First-principles data

Formula & Space group & Case & Functional & Remark & Result & lab value \\
\hline
Nb3W2Mo2 & Fmmm & - & HISS & - & computed energy gap 0.00 eV & - \\
TaNb7AsP7 & P2 & neutral As-on-Nb antisite (site 3 of 5), 32-atom cell, from the pure elements & PET-OMat-S (machine-learned potential) & - & energy of formation 3.60 eV & - \\
Sc2Cu2Bi & P4/mbm & neutral Cu vacancy, 30-atom cell & HSE06 & - & average DOS within approximately ±0.4 eV of the Fermi level 0.405 states/eV per atom & - \\
NiWO4 & P2/c & Pd substituting for Ni, 12.5% Pd & HSE06 & not the ground state & computed largest spacing between adjacent energy levels near the Fermi level 2.937 eV; computed E_LUMO − E_HOMO 2.937 eV; net spin magnetisation per cell 12 Bohr magnetons; largest single-site spin moment (m_max) 1.760 Bohr magnetons & undoped NiWO4 (wolframite, P2/c): band gap = 2.97 eV \\
Hg3CdSe2Te2 (11-20) & R3m & film thickness 4.5 Å & PBEsol & - & EA 3.86 eV & - \\
B2NP & Pmn21 & - & PET-MAD-S 1.6 (machine-learned potential) & - & bulk modulus B 224 GPa & - \\
W4NbZr & F-43m & neutral tungsten monovacancy (VW), 24-atom host supercell, chemical potentials taken from the elemental phases & LDA & doubtful: it includes the strain energy of another functional's geometry & energy of formation 3.94 eV & - \\
Ga2ZnMg3Y6 & Cm & - & r²SCAN & - & bulk modulus B 55 GPa & - \\
GaIn2P2Sb (010) & Imm2 & film thickness 12.5 Å & HSE06 & - & nearest-neighbor distance averaged over all atoms 2.475 angstrom; geometric slab thickness excluding atomic radii 10.73 angstrom; smallest interatomic separation 2.370 angstrom & - \\
η-Sn4Au & Ccce & - & r²SCAN & - & average DOS within approximately ±0.4 eV of the Fermi level 0.404 states/eV per atom & - \\
Al2MnGe & - & thin (001)-oriented layer, ≈8-Å-thick layer, indices in the ordered crystal's lattice basis & PBEsol & - & magnetic moment 0.06 μB per atom & - \\
Ti8CN4 & R-3m & niobium substitutional on titanium (NbTi) (3-fold site), 1 out of 16 & r²SCAN & - & average DOS within approximately ±0.4 eV of the Fermi level 0.511 states/eV per atom & - \\
AgPt3 & I4/mmm & zinc substitutional on silver (ZnAg), 1 out of 8 & r2SCAN+SOC & doubtful: it includes the strain energy of another functional's geometry & substitution energy E_sub -1.40 eV & - \\
Al4AgCo3 & Im-3m & - & r2SCAN-L & - & average DOS within approximately ±0.4 eV of the Fermi level 0.429 states/eV per atom; degree of spin polarisation around E_F 18.02 %; largest single-site spin moment (m_max) 0.579 Bohr magnetons & - \\
TaZrHfS6 & Cm & ultrathin sheet, 1L & LDA & doubtful: it includes the strain energy of another functional's geometry & formation energy per atom -1.51 eV/atom & - \\
Au3V & Pm-3m & - & OFR2 & - & magnetic moment 0.86 μB per atom & - \\
ZnCaSO & Pmm2 & - & r2SCAN+rVV10 & - & computed energy gap 2.39 eV & ZnCaSO (hexagonal, P63mc): band gap = 3.7 eV \\
AuBa2O2Br & R-3m & - & HSE06 & - & mean atomic volume 27.2 Å^3/atom & - \\
WCr & P4/nmm & - & MS-PBEl & doubtful: it includes the strain energy of another functional's geometry & formation energy per atom 0.15 eV/atom & - \\
Sc5GaTe4 & I4/m & (110) surface, 12.9 Å film & LDA & - & average DOS within approximately ±0.2 eV of the Fermi level 0.556 states/eV per atom & - \\
Pd5Sc4Ca & - & thin (110)-oriented layer, thickness t ≈ 9 Å (ordered-cell indices), Ba substitution at the outermost Ca sites & HSE12s & - & work function 3.02 eV & - \\
Bi2CaO6 (11-20) & P-31m & film thickness 8.3 Å & HISS & - & EA 5.93 eV & - \\
Ga2RaSiSe6 & P1 & neutral copper at an interstitial site (Cu_i), 30-atom host supercell, chemical potentials taken from the elemental phases & SCAN+rVV10 & doubtful: it includes the strain energy of another functional's geometry & energy of formation 2.10 eV & - \\
TiAl2 & I4/mmm & neutral Ti vacancy, 27-atom cell, Ti-rich & mBEEF & doubtful: it includes the strain energy of another functional's geometry & energy of formation 2.06 eV & - \\
SnPt2Si2 & P63/mmc & gallium substitutional on tin (GaSn), 1 out of 8 & HSE06 & doubtful: it includes the strain energy of another functional's geometry & substitution energy E_sub -0.24 eV & - \\
CrRh3 & Pm-3m & - & LDA & - & average DOS within approximately ±0.2 eV of the Fermi level 0.980 states/eV per atom; average band velocity magnitude at E_F 4.645 10⁵ m/s; degree of spin polarisation around E_F 39.93 %; largest single-site spin moment (m_max) 1.518 Bohr magnetons & - \\
PbRaTeO6 & P312 & - & PBEsol & - & formation energy per atom -1.53 eV/atom & - \\
Zn2CaSi2 & I4/mmm & arsenic substitutional on silicon (AsSi), 1 out of 10 & r2SCAN+SOC & doubtful: it includes the strain energy of another functional's geometry & substitution energy E_sub -0.04 eV & - \\
stannite Cu2CdSnS4 & I-42m & Ge substituting for Cd, 1 in 4 & HSE06 & - & computed largest spacing between adjacent energy levels near the Fermi level 0.793 eV; computed E_LUMO − E_HOMO 0.793 eV & undoped Cu2CdSnS4 (stannite, I-42m): band gap = 1.24 eV (300 K, direct, average or recommended value) \\
YS2 & C2/m & La substituting for Y, 1 in 8 & N12-SX & - & computed largest spacing between adjacent energy levels near the Fermi level 2.998 eV; computed E_LUMO − E_HOMO 2.998 eV & - \\
CaBa2F6 (010) & Immm & film thickness 11.9 Å & optB88-vdW & doubtful: it includes the strain energy of another functional's geometry & surface formation energy 1.57 J m⁻² & - \\
BiSnGa (110) & I4mm & film thickness 12.2 Å & PBEsol+D3(BJ) & doubtful: it includes the strain energy of another functional's geometry & surface formation energy 0.85 J m⁻² & - \\